Computed values

r2SCAN+rVV10 run on C₃H₉Cl₃GaSb (No. 62) finished: electrons per atom (filled shells, Ga 4s) = 0.9, band centre from the valence band top (filled shells, Ga 4s) = -6.88 eV, electrons per atom (filled shells, Ga 4p) = 1.6, electrons per atom (filled shells, Sb 5s) = 1.3, band centre from the valence band top (filled shells, Sb 5s) = -8.24 eV, electrons per atom (filled shells, Sb 5p) = 2.6
r2SCAN run on Zr₂RhAl₃ (No. 166) finished: interband ε2 (3 eV) = 9.6, interband ε2 (5 eV) = 9.4
r2SCAN run on Sr₂PtSn₆ (No. 164) finished: field gradient Vzz (Sr) = 0.54 ×10²¹ V/m², field gradient's asymmetry (Sr) = 0.00, quadrupole coupling size (Sr) = 3.98 MHz, highest NQR line (Sr) = 0.663 MHz, field gradient Vzz (Sn) = -9.85 ×10²¹ V/m², field gradient's asymmetry (Sn) = 0.62
r2SCAN run on NiCu4Zn4 (I4/mmm) finished: states at the Fermi level per eV per atom of its element (Ni 3d) = 0.74, states at the Fermi level per eV per atom of its element (Cu 3d) = 0.095, states at the Fermi level per eV per atom of its element (Zn 3d) = 0.008